Computed values

At the r2SCAN+rVV10 level, VS3 in P21/m, No. 11 (remark: without LO-TO splitting) shows an ω_max(Γ) of 603 cm⁻¹.